Calculated properties

a free-standing (111) slab of polar orthorhombic (Pca21) ZrO2 with 6 cation layers (polar axis c, with 1 × (OH⁻ added on the positive face and H⁺ added on the negative face), doped with 2 La for Zr and 1 O vacancy per 46 Å² cell, dopants in the middle layers) was studied in r2SCAN+rVV10 (remark: not checked against measurements; the doped film is only metastable), where its solution energy (taking up hexagonal La2O3 and giving off monoclinic ZrO2) equals 0.429 eV per La.
Within DFT-PBEsol, the band of the Si-O stretch of OH bonded to Hf and Si (one mode per cell) at the reacting site after the step O-H* + Hf(OEt)4 → O-Hf(OEt)3* + EtOH on α-cristobalite SiO2(101) surface with 4.9 single silanol groups per nm² (1.6 nm² cell) (remark: not checked against measurements; the product may have lower forms) is found to have an infrared intensity (per cell, field normal to the surface) of 90 km/mol.
A defect pair of La incorporated on the Hf sublattice and H in an interstitial position (La_{Hf}–H_{i}) in monoclinic HfO2 (charge +1, C1 symmetry, local vibrational mode: the highest of 2, mainly a stretch of O-H) was studied in DFT (r2SCAN), where its share of the mode's kinetic energy (on the defect's H) equals 0.94 and its share of the mode's kinetic energy (on an O 0.98 Å from the defect's H) equals 0.06.
Within DFT (r2SCAN), an O atom (bonded to 1 Ga and 3 Zn; 3.61 Å from the defect) at an O vacancy (charge 0; the missing O was bonded to 1 Ga and 2 Zn; nearest metals Zn at 1.4 Å, Ga at 1.7 Å, Zn at 1.9 Å, Ga at 3.1 Å and Ga at 3.4 Å) in amorphous oxide of Ga and Zn in the atomic ratio 1:1 (remark: not checked against measurements; a learned potential made the glass; with the core hole its sign may differ) is found to have an initial-state O 1s binding-energy shift (relative to its element's mean in the defect-free film) of 0.00 eV and an initial-state O 1s binding-energy shift (relative to the same atom without the defect) of 0.05 eV.
A Ga atom (with a share of the trapped electrons; neighbours O at 1.87, 1.87 and 1.93 Å; nearest metal In at 2.65 Å; 3.41 Å from the defect) at interstitial H (charge -1; as a hydroxyl; nearest metals Ga at 2.4 Å, In at 2.5 Å, In at 2.6 Å, Ga at 2.9 Å and In at 3.1 Å) in amorphous phase of In-Ga-Zn-O with 3:1:1 cation stoichiometry was studied in LAK on r2SCAN geometries (remark: such values missed their lab check; a learned potential made the glass; it may ionize in a larger cell; metals trap two of the electrons, and in HSE06 such forms are almost never as stable as charge +1; includes a lasting rearrangement of the glass; the sign means little, as η is near 1), where its quadrupole coupling C_Q of ⁷¹Ga equals 14.7 MHz and its field-gradient asymmetry η equals 0.90.
N on O's site next to interstitial H in alpha-quartz GeO2 [P3121] (charge 0, atom: Ge with 3 O at 1.76 Å and 1 N at 1.81 Å, 1.8 Å from the defect) was studied in r2SCAN ΔSCF (remark: such values missed their lab check), where its core-level Ge 2p binding-energy shift (relative to the perfect crystal) equals -0.25 eV, its initial-state part of the Ge 2p shift (relative to the perfect crystal) equals -0.15 eV and its final-state (screening) part of the Ge 2p shift (relative to the perfect crystal) equals -0.10 eV.
Within DFT (r2SCAN), an O atom (bonded to 2 In and 2 Zn; 3.28 Å from the defect) at an O vacancy with one H 4.1 Å away (charge -1; as H on metal; the missing O was bonded to 1 In and 3 Zn; the metals nearest to the vacant site are In at 1.4 Å, Zn at 1.8 Å, Zn at 2.1 Å, Zn at 2.7 Å and Zn at 3.3 Å) in amorphous In-Zn oxide (In:Zn = 1:3) (remark: such values missed their lab check; a learned potential made the glass; it may ionize in a larger cell; metals trap two of the electrons, and in HSE06 such forms are almost never as stable as charge +1; the sign means little, as η is near 1) is found to have a quadrupole coupling C_Q of ¹⁷O of 2.45 MHz and a field-gradient asymmetry η of 0.98.
Within LAK on r2SCAN geometries, an In atom (bonded to 5 O; 2.60 Å from the defect) at an O vacancy with one H 2.5 Å away (charge -1; as H on metal; the missing O was bonded to 2 In, 1 Ga and 1 Zn; the metals nearest to the vacant site are In at 1.6 Å, Ga at 1.7 Å, Zn at 2.3 Å, In at 2.6 Å and In at 3.5 Å) in amorphous phase of In-Ga-Zn-O with 2:3:1 cation stoichiometry (remark: such values missed their lab check, which had only other elements; a learned potential made the glass; metals trap two of the electrons, and in HSE06 such forms are almost never as stable as charge +1) is found to have a quadrupole coupling C_Q of ¹¹⁵In of -208 MHz.
A Zn atom (bonded to 4 O; 3.71 Å from the defect) at interstitial H (charge +1; as a hydroxyl; nearest metals In at 2.6 Å, In at 2.7 Å, In at 2.7 Å, In at 2.8 Å and In at 2.9 Å) in amorphous oxide of In and Zn in the atomic ratio 1:1 was studied in DFT (r2SCAN) (remark: such values missed their lab check; a learned potential made the glass), where its quadrupole coupling C_Q of ⁶⁷Zn equals 15.3 MHz and its field-gradient asymmetry η equals 0.80.
[Ti(H2O)6]³⁺ + C6H5O7³⁻ ⇌ [Ti(C6H6O7)(OH)(H2O)2] + 3 H2O (aq) (ligand, in any protonation state: citrate) was studied in r2SCAN-D4/SMD//B3LYP-D4 with 12 explicit outer waters (remark: the same calculation in ωB97M-V/SMD missed its lab check; the method's mean absolute error on like measurements is 2.9 log units), where its log10 of the binding constant at 25 °C equals 18.1.
Within r2SCAN+rVV10, the etch step (*Si)(*SiH)SiF2 + HF(g) + HF(g) → (*Si)SiF3 + *SiH2 + HF(g) (HF breaking the Si-Si chain bond, with a second HF as the proton's relay; once the site has reacted with 1 HF) on Si(110) surface with each topmost Si atom bonded to one H atom (1.25 nm² cell) (remark: its k-points omit Γ, so the gap may be too wide; other bonds change too) is found to have a highest occupied level of the slab (after the step, with any gaseous product gone, relative to vacuum) of -5.65 eV and a lowest unoccupied level of the slab (after the step, with any gaseous product gone, relative to vacuum) of -3.65 eV.
Within r2SCAN+rVV10, t-Hf0.5Zr0.5O2 (space group P42/nmc) with 1.56% of the anion sites occupied by S (stress-free, one quasi-random Hf16Zr16O63S cell) is found to have a density of 8.173 g/cm³ and an effective polar phonon frequency of 162 cm-1.
Within HSE06 on r2SCAN+rVV10 geometries, yttrium- and gadolinium-doped Pca2_1 ZrO2 with the two dopants on 3.12% and 3.12% of the cation sites respectively and 1.56% of the O sites vacant for charge compensation (stress-free, one quasi-random Zr30YGdO63 cell, uniform polarization reversal through the tetragonal structure) (remark: 4f levels left out) is found to have a theoretical band gap (at the transition state) of 5.10 eV.
Within r2SCAN+rVV10, the reaction Ga-O + HF → Ga-F + H-O of one molecule with one Ga-O bond in Ga2O3 in non-crystalline form (at one 1.79 Å bond picked for a low transition state, with the attacked Ga bonded to 4 O, and the leaving O to 2 Ga at an angle of 103° to the bond) (remark: this method missed its lab check on reaction energies; a learned potential made the glass; other bonds change too; the search is unsure in glasses with a metal; the molecule falls apart with next to no barrier; the attacked bond doesn't fully break) is found to have a reaction energy (from the free gas and the empty glass, negative if favourable) of -1.58 eV.
Within r2SCAN+rVV10//rev-vdW-DF2, the dissociation of adsorbed CCHC to adsorbed CHC and C on the Rh(111) surface with atomic nitrogen preadsorbed at a coverage of 6.0 nm⁻² (1.01 nm² cell) (remark: not checked against measurements; the layer has a lower arrangement that the search missed; the slab's lower magnetic state isn't used) is found to have a reaction energy (each species adsorbed separately) of 0.65 eV.
Within rev-vdW-DF2, AlCl3/Al3Ti(110) (Al termination, CH3 precoverage 8.6 nm⁻²) (1.4 nm² cell) (remark: the surface itself rearranges; the layer rearranges into a lower form than its reference; an adsorbed state may be short-lived; the layer has a lower arrangement that the search missed; the layer is metastable) is found to have a work function change on adsorption of 1.01 eV and a highest harmonic wavenumber of the adsorbate of 536 cm-1.
an excess oxygen atom in a-NbN (mean over cells, without zero-point energy) was studied in RPBE on rescaled r2SCAN geometries (remark: not checked against measurements; a most stable site has a host atom moved to another place, and a lower one may have been missed; a cell of the glass isn't fully settled; a learned potential made the glass), where its solution energy at the most stable site (per atom, from triplet O2 gas) equals -3.36 eV.
Bi incorporated on the Ti sublattice (BiTi) in tausonite (SrTiO3) (with the pure elements as reservoirs) was studied in rev-vdW-DF2 with HSE06 band edges (remark: not checked against measurements), where its formation energy with Fermi level in mid gap equals 8.02 eV and its most stable charge with Fermi level in mid gap equals 1 e.
the reaction Ru(hfac)2(CO)2(g) + CH3CH(CH3)OH(g) → Ru(s) + 2 Hhfac(g) + CH3C(CH3)O(g) + 2 CO(g) (Hhfac: hexafluoroacetylacetone (enol), hfac: hexafluoroacetylacetonate) was studied in RPBE//rev-vdW-DF2 (remark: this method missed its lab check, putting depositions too far uphill), where its electronic reaction energy equals 1.96 eV, its reaction free energy with each gas at 1 bar (200 °C) equals -0.85 eV, its reaction free energy with each gas at 1 bar (300 °C) equals -1.38 eV and its reaction free energy with each gas at 1 bar (400 °C) equals -1.90 eV.
Within r2SCAN+rVV10, the etch step (*Ge)GeF3 + HF(g) + HF(g) → *GeH + GeF4(g) + HF(g) (HF breaking the last Ge-Ge back bond, with a second HF as the proton's relay; once the site has reacted with 2 HF) on Ge(111) surface with each topmost Ge atom bonded to one H atom (1.25 nm² cell) (remark: this method missed its lab check on barriers; other bonds change too) is found to have an activation barrier (from the adsorbed state) of 2.06 eV and a transition-state energy (relative to the separated reactants) of 1.13 eV.
Within HSE06 on r2SCAN+rVV10 geometries, substitutional Sc_Zr defect at the (010) 180° domain wall of Pca2_1 ZrO2 (with the tetragonal pattern reversed and the polar layers in register, which is locally Pbca, charge -1, defect at (0, 0, 0) of the non-polar parent's cell, one defect per 54 Å² of wall, wall moving with oxygen crossing the cation plane) (remark: not checked against measurements; uncorrected for its images' field, which can attract the wall) is found to have a barrier for the wall to step through the defect (easier direction) of 0.819 eV, a barrier for the wall to step through the defect (harder direction) of 0.825 eV, a highest overall climb for the wall to pass the defect (easier direction) of 0.819 eV and a highest overall climb for the wall to pass the defect (harder direction) of 0.825 eV.
gaseous NbCl5(NMe3) (name: pentachloro(trimethylamine)niobium) was studied in B2GP-PLYP-D3(BJ)//ωB97X-D3(BJ) (remark: not checked against measurements), where its vertical ionization energy equals 10.35 eV, its adiabatic ionization energy (the cation is in loosely held pieces) equals 8.34 eV, its vertical electron affinity equals 2.36 eV, its adiabatic electron affinity equals 2.76 eV and its anion vertical detachment energy equals 2.93 eV.
Within DFT (r2SCAN), vacancy-assisted Nb migration in Mo2C [Pbcn] (on Mo's site, paired with a vacancy of Mo, axes a < c < b) (remark: not checked against measurements) is found to have a solute-vacancy binding energy (positive if they attract) of 0.02 eV.
Within DFT (r2SCAN), an O atom (bonded to 2 Ga and 1 Zn; 3.25 Å from the defect) at interstitial H (charge -1; as a hydroxyl; nearest metals Ga at 2.3 Å, Ga at 2.4 Å, Ga at 2.4 Å, Zn at 2.7 Å and Ga at 3.1 Å) in amorphous oxide of Ga and Zn in the atomic ratio 5:1 (remark: not checked against measurements; a learned potential made the glass; metals trap two of the electrons; includes a lasting rearrangement of the glass; without the cell's charged background, about 0.2 eV higher per unit of positive charge; with the core hole its sign may differ) is found to have an initial-state O 1s binding-energy shift (relative to its element's mean in the defect-free film) of -0.45 eV and an initial-state O 1s binding-energy shift (relative to the same atom without the defect) of 0.17 eV.